First-principles data

| formula | case | functional | remark | result |
|---|---|---|---|---|
| amorphous Al2O3 with a surface fluorine concentration of 7.2 at./nm² | band of the Al-F stretch of F bonded to Al (the lower in wavenumber of 2 such; 2 modes per cell), computational cell 1.1 nm² in area | r²SCAN+rVV10 | such values missed their lab check in r2SCAN+rVV10; one small patch, and a learned potential made the glass | harmonic wavenumber (intensity-weighted mean) 854 cm-1 |
| reaction Mo(N(CH3)2)N* + H* → MoN* + HN(CH3)2* on Mo/N-terminated β-Mo2N(001) | - | rev-vdW-DF2 | this method puts whole depositions too far uphill | reaction energy (each species adsorbed separately) 0.82 eV |
| F atom transfer from adsorbed SiCl2F2 to the Si-terminated C54-TiSi2(111) surface, leaving SiCl2F* | - | RPBE//rev-vdW-DF2 | DFT didn't follow the whole path | energy of the transition state relative to the gas-phase reactant 1.13 eV |
| gas-phase dissociative ionization e⁻ + PdCp(OH) → PdCp⁺ + OH + 2 e⁻ | - | r²SCAN-D4//ωB97X-D3(BJ) | not checked against measurements; a ground state's spin is unsure | thermochemical threshold energy at 0 K 9.77 eV |